{"formula": "amorphous mixed oxide of indium, gallium and zinc in the atomic proportions 5:1:3", "case": "In atom (bonded to 6 O; to 5 O without the defect; 3.91 Å from the defect) at an O vacancy holding one H (charge +1; as H on metal; the missing O was bonded to 2 In and 2 Zn; nearest metals In at 1.9 Å, Zn at 2.0 Å, Zn at 2.4 Å, In at 2.6 Å and Ga at 3.5 Å)", "xc": "LAK on r2SCAN geometries", "remark": "such values missed their lab check, which had only other elements; a learned potential made the glass", "quadrupole coupling C_Q of ¹¹⁵In [MHz]": 390}
{"formula": "amorphous-phase InGaZnO₄", "case": "In atom (bonded to 4 O and 1 H; to 5 O without the defect; 1.98 Å from the defect) at an O vacancy holding one H (charge -1; as H on metal; the missing O was bonded to 1 In, 1 Ga and 1 Zn; nearest metals Ga at 1.7 Å, Zn at 1.7 Å, In at 2.4 Å, Ga at 2.6 Å and In at 2.9 Å)", "xc": "HSE06 on r2SCAN geometries", "remark": "such values missed their lab check, which had only other elements; a learned potential made the glass; it may ionize in a larger cell; metals trap two of the electrons, and in HSE06 such forms are almost never as stable as charge +1", "quadrupole coupling C_Q of ¹¹⁵In [MHz]": -279}
{"formula": "amorphous indium-zinc oxide (2:1 In:Zn)", "case": "In atom (bonded to 5 O; to 6 O without the defect; 2.48 Å from the defect) at an O vacancy holding one H (charge -1; as H on metal; the missing O was bonded to 3 In; nearest metals In at 1.7 Å, In at 2.3 Å, In at 2.5 Å, In at 3.0 Å and In at 3.0 Å)", "xc": "r2SCAN meta-GGA", "remark": "such values missed their lab check, which had only other elements; a learned potential made the glass; the structure isn't a minimum in HSE06; it may ionize in a larger cell; metals trap two of the electrons, and in HSE06 such forms are almost never as stable as charge +1", "quadrupole coupling C_Q of ¹¹⁵In [MHz]": -302, "field-gradient asymmetry η": 0.80}
{"formula": "amorphous mixed oxide of indium, gallium and zinc in the atomic proportions 1:2:1", "case": "In atom (bonded to 6 O at 2.07 to 2.50 Å), pristine structure from quench run 6", "xc": "LAK on r2SCAN geometries", "remark": "such values missed their lab check, which had only other elements; a learned potential made the glass", "quadrupole coupling C_Q of ¹¹⁵In [MHz]": 380}